When Ba2 Fe1 Mn1 O6 in R3̄m, No. 166 is calculated with HSE06 hybrid DFT, the E_g (HSE06) is 2.27 eV.
We ran HSE06 hybrid DFT on B1 Li1 O6 Si2 in P1, No. 1 and found that its E_g (HSE06) is 7.55 eV.
When Eu1 Na1 O4 P1 in P1, No. 1 is calculated with HSE06 hybrid DFT, the E_g (HSE06) is 3.15 eV.
When Br1 Cl1 Eu1 in Pnma, No. 62 is calculated with HSE06 hybrid DFT, the E_g (HSE06) is 3.25 eV.
We ran HSE06 hybrid DFT on Ni2 O6 Re1 V1 in R3, No. 146 and found that its E_g (HSE06) is 1.09 eV.
When F12 Mn3 Na2 in R3̄, No. 148 is calculated with HSE06 hybrid DFT, the E_g (HSE06) is 2.32 eV.
When F4 Np1 in I422, No. 97 is calculated with HSE06 hybrid DFT, the E_g (HSE06) is 3.74 eV.
When Ba1 Ge2 in Imma, No. 74 is calculated with HSE06 hybrid DFT, the E_g (HSE06) is 0.00 eV. In the lab, Ba1 Ge2 (orthorhombic, Pnma) shows a band gap of 1.0 eV.
We ran HSE06 hybrid DFT on Ac2 Co1 Mn1 O6 in C2/m, No. 12 and found that its E_g (HSE06) is 2.11 eV.
We ran HSE06 hybrid DFT on Ni1 O1 in P6₃/mmc, No. 194 and found that its E_g (HSE06) is 4.43 eV. Experiment gives Ni1 O1 (phase not stated) a band gap of 3.7 eV (from high-temperature measurements, conductivity and photoconductivity).
When Fe1 O6 Sb2 in P1, No. 1 is calculated with HSE06 hybrid DFT, the E_g (HSE06) is 0.49 eV.
We ran HSE06 hybrid DFT on Ag1 Co1 Cr1 S3 in P3m1, No. 156 and found that its E_g (HSE06) is 1.73 eV.
When MnSiF6 in P-31c is calculated with HSE06 hybrid DFT, the E_g (HSE06) is 7.03 eV.
We ran HSE06 hybrid DFT on Cu1 F6 Fe1 Rb2 in I4/mmm, No. 139 and found that its E_g (HSE06) is 1.93 eV.
We ran HSE06 hybrid DFT on Cr3 O4 in Immm, No. 71 and found that its E_g (HSE06) is 0.54 eV.
We ran HSE06 hybrid DFT on Nb1 Ni1 S2 in P6₃mc, No. 186 and found that its E_g (HSE06) is 0.00 eV.
When N1 O2 V2 in C2/c, No. 15 is calculated with HSE06 hybrid DFT, the E_g (HSE06) is 0.94 eV.
When Co2 Na3 O6 in Fdd2, No. 43 is calculated with HSE06 hybrid DFT, the E_g (HSE06) is 1.80 eV.
When Mn2FeMoO6 in R3 is calculated with HSE06 hybrid DFT, the E_g (HSE06) is 0.82 eV.
When In1 P1 is calculated with HSE06 hybrid DFT, the E_g (HSE06) is 1.35 eV. As measured, it has a band gap of 1.42 eV (zincblende, 0 K).
When K3 Ni1 S3 in C2/m, No. 12 is calculated with HSE06 hybrid DFT, the E_g (HSE06) is 1.73 eV.
We ran HSE06 hybrid DFT on Ag1 F7 Ru1 in C2/c, No. 15 and found that its E_g (HSE06) is 2.72 eV.
When Mn7 O12 Th1 in Im3̄, No. 204 is calculated with HSE06 hybrid DFT, the E_g (HSE06) is 0.00 eV.
We ran HSE06 hybrid DFT on As3 Mn2 N4 Th4 in I4/mmm, No. 139 and found that its E_g (HSE06) is 0.00 eV.